1. CsLaTe2 (R3m), (11-20) surface, 11.7 Å film: SevenNet-0 (machine-learned potential) surface formation energy 0.36 J m-2
2. cubic Tl3Sm(111) surface (Pm-3m, No. 221), film 5.5 angstroms in thickness: DFT (PBEsol) spin polarization ratio near the Fermi energy 82.33 %, maximum spin magnetic moment on a single atom 5.801 μ_B
3. trigonal Cd3MgSTe3(11-20) surface (P3m1, No. 156), film 4.5 angstroms in thickness: r2SCAN meta-GGA EA 3.04 eV
4. NbNi2Si2 (I4/mmm), neutral Nb-on-Ni antisite, 25-atom cell, from the pure elements: r2SCAN meta-GGA formation enthalpy 2.61 eV
5. rhombohedral AgMgCl3(11-20) surface (R-3, No. 148), film 9.7 angstroms in thickness: HISS calculated bandgap energy 5.07 eV
6. HfGa7 (Fm-3m), Sn substituting for Ga (next to 12 Ga), 1 in 28: SG4 (remark: doubtful: it includes the strain energy of another functional's geometry) energy of substitution 0.41 eV
7. orthorhombic LaSrNSe (Pca21, No. 29): DFT (PBEsol) calculated bandgap energy 1.49 eV
8. H6AsNO4 (I-42d), W substituting for As, 1 in 4: r2SCAN meta-GGA calculated max. energy gap near EF 3.265 eV, calculated gap between the highest occupied and lowest unoccupied levels 0.614 eV
9. monoclinic Sn4Pb2S3Se3(110) surface (P2/m, No. 10), film 3.6 angstroms in thickness: HSEsol calculated bandgap energy 1.01 eV
10. tetragonal Ag4TiSc (P4/mmm, No. 123), platinum substitutional on silver (Pt_Ag) (next to 5 Ag, 4 Sc and 1 Ti), substituted fraction x = 1/16: DFT-LDA DOS within ~0.4 eV of EF 0.586 states/eV per atom, spin polarization ratio near the Fermi energy 8.38 %, total magnetization of the cell 1.817 μ_B, maximum spin magnetic moment on a single atom 0.392 μ_B
11. orthorhombic Zn4Cu3Pt (Pmma, No. 51), neutral antisite zinc on the platinum sublattice (Zn_Pt), calculated in a cell of 32 atoms: r2SCAN meta-GGA DOS within ~0.4 eV of EF 0.270 states/eV per atom
12. Ti3Al3Si2C4 (P-3m1), neutral Al-on-Si antisite, 48-atom cell: r2SCAN meta-GGA (remark: doubtful: the cells may differ in a second way, such as a distortion that only some of them made, so their differences needn't come from the stated change) maximum host-atom displacement 0.195 angstrom
13. orthorhombic SiAs2, ultrathin sheet, N = 2 layers: TASK EA 3.42 eV
14. tetragonal SnZnCu2S4 (I-42m, No. 121), selenium substitutional on tin (Se_Sn), substituted fraction x = 1/4: r2SCAN meta-GGA lattice parameter a 5.398 angstrom, lattice parameter c 10.87 angstrom, avg. dopant–NN distance (4 neighbors) 2.487 angstrom, relative variation of the volume per atom -0.057 %
15. monoclinic Pb4MgS2Se3 (Cm, No. 8), indium substitutional on lead (In_Pb) (site 4 of 4), substituted fraction x = 1/12: r2SCAN meta-GGA energy of substitution 0.66 eV
16. LaIrGe (P63/mmc): HISS DOS within ~0.2 eV of EF 0.599 states/eV per atom
17. tetragonal Ir5WV4(110) surface (P4/mmm, No. 123), film 7.7 angstroms in thickness: r2SCAN meta-GGA DOS within ~0.2 eV of EF 1.154 states/eV per atom
18. orthorhombic Sc2YGa2InN6 (Amm2, No. 38): GW (G0W0@r2SCAN) calculated bandgap energy 0.75 eV
19. orthorhombic V2Mg3O8 (Cmce, No. 64), tellurium substitutional on magnesium (Te_Mg) (site 2 of 2), substituted fraction x = 1/6: PBEsol+DMFT largest paramagnetic-state d-shell local moment at long times 0.967 μ_B, largest instantaneous d-electron local moment 1.607 μ_B
20. Ni3PdGe4 (Cc): r2SCAN+rVV10 (remark: doubtful: it includes the strain energy of another functional's geometry) NiGe–PdGe mixing energy (Pnma endmembers as reference) 27.66 meV atom⁻¹
21. haydeeite (MgH6Cu3O6Cl2), neutral vacant oxygen site (Va_O), calculated in a cell of 36 atoms: HSE06 hybrid DFT calculated gap between the highest occupied and lowest unoccupied levels 1.843 eV, total magnetization of the cell 4 μ_B, maximum spin magnetic moment on a single atom 0.769 μ_B
22. triclinic K2SeSO8 (P1, No. 1): mBJ calculated bandgap energy 5.93 eV
23. cubic Sn2Sc6N (Fm-3m, No. 225): r2SCAN meta-GGA volume per atom 20.2 Å3/atom
24. orthorhombic Bi3In13 (Amm2, No. 38), neutral hydrogen at an interstitial site (H_i), 32-atom cell, Bi-rich growth conditions: DFT-LDA (remark: doubtful: it includes the strain energy of another functional's geometry) formation enthalpy 0.30 eV